Simulation summary

Bi-doped GaN (P63mc, 2.78% of N sites substituted, 1.2×10²¹ cm⁻³), periodically doped with neutral impurities, r2SCAN cell parameters from before doping, excluding SOC by LAK on r2SCAN geometries (remark: not checked against measurements) → calculated undoped host band gap 2.704 eV
Br-doped HfS2 (P3̅m1), 5.56% Br_S, 1.7×10²¹ cm⁻³, layered bulk crystal, periodic neutral dopants, pristine r2SCAN+rVV10 cell, no SOC by TASK on r2SCAN+rVV10 geometries (remark: not checked against measurements) → calculated undoped host band gap 1.941 eV
Re-substituted β-Ga2O3 (C2/m, Re on Ga sites, Re/(Re+Ga) = 4.17 at.%, 1.6×10²¹ cm⁻³), neutral dopant in a periodic supercell, site coordinated by 6 O, undoped r2SCAN lattice parameters, C_s site symmetry, without SOC by HSE06 on r2SCAN geometries (remark: not checked against measurements) → calculated undoped host band gap 4.149 eV
heavily C-doped InN (P6₃mc) at a doping level of 8.9×10²⁰ cm⁻³ (2.78% of In replaced), q = 0 dopants in a periodic supercell, undoped-host r2SCAN lattice parameters, site symmetry C_s, scalar-relativistic by DFT-r2SCAN (remark: not checked against measurements) → calculated undoped host band gap 0.069 eV
bulk SnO2 (P42/mnm) in which I substitutes for 3.12 mol% of the O (dopant density 1.7×10²¹ cm⁻³), q = 0 dopants in a periodic supercell, undoped-host r2SCAN lattice parameters, site symmetry C_s, scalar-relativistic by TASK on r2SCAN geometries (remark: not checked against measurements) → calculated undoped host band gap 2.658 eV
P63mc 4H-SiC with 2.78% S occupancy of the Si sublattice (1.3×10²¹ cm⁻³), neutral dopants in a periodic supercell, hexagonal site with 4 C neighbours, lattice fixed at the undoped host's r2SCAN values, site symmetry m, without spin-orbit coupling by HSE06 on r2SCAN geometries (remark: not checked against measurements) → calculated undoped host band gap 3.137 eV
magnesium-doped BAs (F-43m) with a dopant concentration of 5.7×10²⁰ atoms/cm³ (1.56% of the boron replaced), periodically doped with neutral impurities, r2SCAN cell parameters from before doping, excluding SOC by LAK on r2SCAN geometries (remark: not checked against measurements) → calculated undoped host band gap 1.714 eV
GaAlAs2 (P-4m2) with S on 3.12% of the As sites (6.8×10²⁰ cm⁻³), ordered alloy, periodic array of neutral dopants, at the undoped r2SCAN lattice, no spin-orbit coupling by TASK on r2SCAN geometries (remark: not checked against measurements) → calculated undoped host band gap 1.996 eV
Br-doped 2H-MoTe2 (P63/mmc, 6.25% of Te sites substituted, 1.6×10²¹ cm⁻³), bulk layered material, dopants in the neutral charge state, periodically repeated, pristine-host r2SCAN+rVV10 cell, Cs (m) point symmetry at the dopant site, without SOC by LAK on r2SCAN+rVV10 geometries (remark: not checked against measurements) → calculated undoped host band gap 0.942 eV
oxygen-doped SiGe (F-43m) with a dopant concentration of 7.3×10²⁰ atoms/cm³ (3.12% of the germanium replaced), ordered alloy, periodic array of neutral dopants, at the undoped r2SCAN lattice, site symmetry mm2, no spin-orbit coupling by HSE06 on r2SCAN geometries (remark: not checked against measurements) → calculated undoped host band gap 1.091 eV